Simulation summary

According to r²SCAN+rVV10, NO2 adsorbed on hydroxylated α-cristobalite SiO2(101) with 4.9 single Si–OH groups per nm² (non-dissociative adsorption, θ = 0.61 nm⁻²) has a shortest hydrogen bond (O-H···O, from the surface's H to the acceptor) of 2.07 Å and a largest change in N-O bond length on adsorption of 0.007 Å.
According to r²SCAN+rVV10, H2S on the GaN(10-10) surface, terminated by F on the outermost Ga and H on the outermost N, one per atom (non-dissociative adsorption, θ = 1.01 nm⁻²) has a shortest hydrogen bond (N-H···S, from the surface's H to the acceptor) of 2.56 Å and a largest change in S-H bond length on adsorption of 0.004 Å.
According to r²SCAN+rVV10, HO2 adsorbed on the hydroxylated α-Al2O3 (0001) surface (15.3 bridging OH nm⁻²) (non-dissociative adsorption, θ = 0.73 nm⁻²) has a shortest hydrogen bond (O-H···O, from the adsorbate's H to the acceptor) of 1.44 Å, a largest change in O-H bond length on adsorption of 0.080 Å and a largest change in O-O bond length on adsorption of -0.002 Å.
At the r²SCAN+rVV10 level, benzaldehyde adsorbed on amorphous Si2N2O with 1.7 NH2, 3.4 OH and 3.4 NH per nm² (coverage 0.85 per nm², intact) (remark: one small patch, and a learned potential made the glass; the surface is metastable, as it has a lower form) shows a shortest hydrogen bond (O-H···O, from the surface's H to the acceptor) of 1.89 Å, a largest change in C-C bond length on adsorption of -0.015 Å and a largest change in C-O bond length on adsorption of 0.012 Å.
At the r²SCAN+rVV10 level, SiMe3(NMe2) adsorbed on TiN(111), with a full layer of NH in the places of the next N (non-dissociative adsorption, θ = 1.08 nm⁻²) (remark: an idealized termination) shows a shortest hydrogen bond (N-H···N, from the surface's H to the acceptor) of 2.19 Å.
At the r²SCAN+rVV10 level, acetic acid adsorbed on Si(100)-(2×1), with one NH2 and one H on each dimer, and every NH2 on the same side of the row (non-dissociative adsorption, θ = 0.85 nm⁻²) (remark: at best metastable, as a reacted form is lower in r2SCAN+rVV10) shows a shortest hydrogen bond (O-H···N, from the adsorbate's H to the acceptor) of 1.67 Å, a largest change in O-H bond length on adsorption of 0.051 Å, a largest change in C-O bond length on adsorption of -0.030 Å and a largest change in C-H bond length on adsorption of 0.008 Å.
At the r²SCAN+rVV10 level, CF3COOH adsorbed on the β-Si3N4(0001) surface bearing 6.0 F and 6.0 NH groups per nm² (non-dissociative adsorption, θ = 0.67 nm⁻²) shows a shortest hydrogen bond (O-H···F, from the adsorbate's H to the acceptor) of 1.84 Å, a largest change in C-O bond length on adsorption of -0.016 Å, a largest change in O-H bond length on adsorption of 0.010 Å and a largest change in C-F bond length on adsorption of -0.010 Å.
According to r²SCAN+rVV10, HBr adsorbed on hydroxylated β-Ga2O3(010), with 5.8 terminal OH and 5.8 bridging OH per nm² (coverage 0.73 per nm², intact) (remark: at best metastable, as a reacted form is lower in r2SCAN+rVV10) has a shortest hydrogen bond (Br-H···O, from the adsorbate's H to the acceptor) of 1.98 Å and a largest change in Br-H bond length on adsorption of 0.029 Å.